According to LDA (VWN), BaIrRhP2 in #119 has a density of states within about 0.2 eV of the Fermi level of 0.560 states/eV per atom.
At the SCAN level, Cr3Ge in Pm-3n (-3% biaxial strain in the (111) plane) shows a density of states within about 0.2 eV of the Fermi level of 0.715 states/eV per atom.
According to DFT-LDA, γ-indium monoselenide has a volume of 28 Å³/atom.
According to SCAN0, MgIn2SnO6 in #146 (+0.5% uniaxial strain parallel to [1-100]) has a calculated band gap of 4.5 eV.